DFT results

Mo₂AlNi in #65 by HSE → computed band gap 0.0 eV
CdInPS in #160 by PBEsol0 → computed band gap 2.1 eV
InAl₃P₂SbAs in #38, at a pressure of 3 GPa by HSE → computed band gap 0.5 eV
magnesium germanium arsenide (MgGeAs₂) in #33 by HISS → computed band gap 1.9 eV
CaHgSe₂ in #166 by LDA → computed band gap 0.4 eV
In₂Ga₃P₂As₃ in #160 by WC (remark: doubtful: the gap is so narrow that the bands may be crossed or inverted) → computed band gap 0.1 eV
GaN in P42/mnm by GGA-PBEsol → computed band gap 1.9 eV [experiment: GaN (hexagonal, P63mc): band gap 3.4 eV]
YPd2Zn in Fm-3m by HISS → computed band gap 0.0 eV
hexagonal tricobalt nitride by LDA → computed band gap 0.0 eV
Se₂O in #5 by HSE06+D3 → computed band gap 2.3 eV
BeCd₂ZnSe₄ in #160, fixed BeCd₂ZnS₄ cell by HSE → computed band gap 2.2 eV
kesterite Cu₂ZnGeTe₄, -1.5% biaxial (001) strain at constant perpendicular cell length by GGA-PBEsol → computed band gap 0.0 eV
InAlMo₂O₈ in #164, +1% biaxial (0001) strain at constant perpendicular cell length by HSE → computed band gap 4.2 eV
Ca3Zn2P4 in C2/m by LAK → computed band gap 0.0 eV
boron nitride (BN) in #42, +6.75% [001]/[100] shear strain by HSE → computed band gap 4.7 eV [experiment: unstrained BN (hexagonal, P63/mmc): band gap 6.4 eV (approximate)]
Sn₂PbSSeTe in #107 by rMGGAC → computed band gap 0.2 eV